## LiH3O2 (space group C2/m), +0.75% biaxial strain in the (001) plane
r²SCAN+D3(BJ) results
remark: doubtful
hole mass (harmonic mean over directions): 3.237 m_e

## InTeO3H (space group P-1)
MGGAC results
hole mass (harmonic mean over directions): 1.411 m_e
median energy of the optical transitions: 7.495 eV

## Al2GaSc3N6 (space group Cm), +0.8% uniaxial strain along [001]
BLYP results
hole mass (harmonic mean over directions): 0.640 m_e

## Ba5Sb2OTe (space group P4/mmm), on the lattice of Ba5Sb2OSe
DFT (PBEsol) results
hole mass (harmonic mean over directions): 0.181 m_e

## MoO3-II, +3% shear strain between [100] and [010]
DFT-LDA results
hole mass (harmonic mean over directions): 1.707 m_e

## MnCs2Br4 (space group I4/mmm)
DFT (PBEsol) results
remark: not the ground state
hole mass (harmonic mean over directions): 0.480 m_e
shear modulus (Hill average): 7.29 GPa
Young's modulus (Hill average): 19.24 GPa
elastic constant C11: 33.68 GPa
elastic constant C12: 9.15 GPa
elastic constant C13: 10.43 GPa

## Al2Se3S2 (space group Cm)
mTASK results
hole mass (harmonic mean over directions): 1.537 m_e

## VCu2NaTe4 (space group P-42m)
vdW-DF3-opt1 results
hole mass (harmonic mean over directions): 0.487 m_e

## CdSr2H6 (space group P-3m1)
mBEEF results
hole mass (harmonic mean over directions): 0.468 m_e

## ZrPb2O2Se2 (space group I4/mmm), +3% uniaxial strain along [110]
SOGGA results
hole mass (harmonic mean over directions): 0.267 m_e
energy relative to the unstrained cell: 10.82 meV/atom
uniaxial stress, positive in tension: 5.836 GPa

## chalcopyrite MgGeAs2, -1.2% biaxial strain in the (100) plane
DFT-LDA results
hole mass (harmonic mean over directions): 0.125 m_e

## CO2 (space group C2/c)
EV93 results
remark: doubtful
hole mass (harmonic mean over directions): 3.471 m_e

## Zn6CdSe7 (space group R3m), -0.75% biaxial strain in the (0001) plane
r2SCAN meta-GGA results
hole mass (harmonic mean over directions): 0.445 m_e
energy relative to the unstrained cell: 1.028 meV/atom
mean in-plane stress, positive in tension: -0.941 GPa

## V2MgO6 (space group P-31m)
DFT (PBEsol) results
hole mass (harmonic mean over directions): 1.322 m_e

## Zn6Mg2Cs2As3P3 (space group Fmm2), Fmm2 order with 57% unlike pairs
DFT (PBEsol) results
remark: doubtful: the gap is so narrow that the bands may be inverted
hole mass (harmonic mean over directions): 0.284 m_e

## Sr2IrO4 (space group P4/mmm)
r2SCAN meta-GGA results
remark: doubtful
hole mass (harmonic mean over directions): 0.674 m_e

## CdMgCl2 (space group C2/m)
optB86b-vdW results
hole mass (harmonic mean over directions): 0.343 m_e
shear modulus (Hill average): 8.19 GPa
Young's modulus (Hill average): 20.99 GPa
energy relative to the R-3m structure: -14.95 meV/atom
Poisson's ratio (Hill average): 0.282

## H8Ni3P2O12 (space group P21/c)
r2SCAN meta-GGA results
remark: doubtful
hole mass (harmonic mean over directions): 5.167 m_e

## Pb5Sn3O8 (space group I4mm)
DFT-LDA results
hole mass (harmonic mean over directions): 2.844 m_e

## PO2 (space group P21/c)
rev-vdW-DF2 results
hole mass (harmonic mean over directions): 1.839 m_e
shear modulus (Hill average): 26.58 GPa
Young's modulus (Hill average): 62.42 GPa

## C10H7Cl2NO3S (space group P-1)
r²SCAN+D3(BJ) results
remark: doubtful
hole mass (harmonic mean over directions): 4.664 m_e

## PbZrS3 (space group Pm-3m)
SCAN+rVV10 results
remark: doubtful
hole mass (harmonic mean over directions): 0.781 m_e

## NbTa3O10 (space group Cm)
GLLB-SC results
remark: doubtful
hole mass (harmonic mean over directions): 2.407 m_e

## CdS (space group R3m), +3% uniaxial strain along [1-100], other dimensions held
r2SCAN meta-GGA results
hole mass (harmonic mean over directions): 0.429 m_e
energy relative to the unstrained cell: 5.290 meV/atom
uniaxial stress, positive in tension: 2.491 GPa
expt.: unstrained CdS (P63mc): hole mass = 0.8 m_e (density-of-states)

## AlAgGeO4 (space group I-4), -1.2% biaxial strain in the (001) plane
DFT (PBEsol) results
hole mass (harmonic mean over directions): 2.939 m_e
energy relative to the unstrained cell: 1.141 meV/atom
mean in-plane stress, positive in tension: -0.949 GPa

## MnC18N5H16O4 (space group P-1)
r2SCAN meta-GGA results
remark: doubtful
hole mass (harmonic mean over directions): 1.432 m_e

## BiNbO4 (space group Cmc21), +2% uniaxial strain along [100]
r2SCAN meta-GGA results
hole mass (harmonic mean over directions): 1.407 m_e
energy relative to the unstrained cell: 4.829 meV/atom
uniaxial stress, positive in tension: 5.708 GPa

## C8H10P2 (space group P21/c)
PBEsol+D3(BJ) results
remark: doubtful
hole mass (harmonic mean over directions): 3.704 m_e

## SnBi2TeSe4 (space group P1)
OFR2 results
remark: doubtful
hole mass (harmonic mean over directions): 0.499 m_e

## C20H13Br2P (space group P-1)
DFT-LDA results
remark: doubtful
hole mass (harmonic mean over directions): 5.827 m_e

## Li9BiSb2 (space group Immm), +1.5% biaxial strain in the (001) plane
HSE06 hybrid DFT results
remark: doubtful: the k-points may have missed a band edge, or a crossing of bands
hole mass (harmonic mean over directions): 0.247 m_e

## C8H4Cl2N2 (space group C2/c), at 2 GPa
rVV10 results
hole mass (harmonic mean over directions): 1.498 m_e